GGA-PBEsol predicts that the rearranged configuration of N initially on the Al site in Al4Ca [I4/mmm, no. 139] (starting from the Al site at Wyckoff position 4d) (remark: not checked against measurements; a host atom left its site as it relaxed) has a formation energy above that of the most favorable N site, at the Al-rich extreme where the formation energy of a native defect falls to zero of 0.48 eV, a formation energy above that of the most favorable N site, at the Ca-rich extreme where the formation energy of a native defect falls to zero of 0.00 eV and a formation energy relative to the most stable N site, at the midpoint of the chemical potential range of 0.22 eV.

r2SCAN meta-GGA gives the vacancy-N pair (V_{Al}–N_{i}) in Al2Ca [Fd-3m, no. 227] (in a hole beside the vacant site) (remark: not checked against measurements) a formation energy above that of the most favorable N site, at the Al-rich extreme where the formation energy of a native defect falls to zero of 1.57 eV, a formation energy above that of the most favorable N site, at the Ca-rich extreme where the formation energy of a native defect falls to zero of 0.43 eV and a formation energy relative to the most stable N site, at the midpoint of the chemical potential range of 1.00 eV.

GGA-PBEsol gives interstitial N next to a vacancy of Y in YSi [Cmcm] (in a hole beside the vacant site) (remark: not checked against measurements; probably only metastable against splitting into two defects) a formation energy above that of the most favorable N site, at the Y-rich extreme where the formation energy of a native defect falls to zero of 5.42 eV, a formation energy above that of the most favorable N site, at the Si-rich extreme where the formation energy of a native defect falls to zero of 1.27 eV and a formation energy relative to the most stable N site, at the midpoint of the chemical potential range of 3.07 eV.

GGA-PBEsol gives the vacancy-N pair (v_{Al}–N_{i}) in Al3V [I4/mmm, no. 139] (D0_22 phase, vacant Al 4d site) (remark: not checked against measurements) a formation energy above that of the most favorable N site, at the Al-rich extreme where the formation energy of a native defect falls to zero of 1.86 eV, a formation energy above that of the most favorable N site, at the V-rich extreme where the formation energy of a native defect falls to zero of 0.54 eV and a formation energy relative to the most stable N site, at the midpoint of the chemical potential range of 0.92 eV.